With r2SCAN+rVV10, we obtain for the 4-layer hexagonal (4H) form of GdScO$_{3}$ (stress-free, space group P31c) (remark: not checked against measurements; the 4H hexagonal cell's phonons weren't tested) an average Gd bond length of 2.319 Å, an effective co-ordination number of gadolinium of 5.7, an average Sc bond length of 2.100 Å and an effective co-ordination number of scandium of 5.7.
With r2SCAN+rVV10, we obtain for the anatase polymorph of TiO$_{2}$ with 1 O-site vacancy and substitution of 2 Ti by Gd per 16 formula units (lowest arrangement found, stress-free, space group P1) (remark: not checked against measurements; the anatase cell is probably only metastable) an average Gd bond length of 2.246 Å, an effective co-ordination number of gadolinium of 5.7, an average Ti bond length of 1.928 Å and an effective co-ordination number of titanium of 5.5.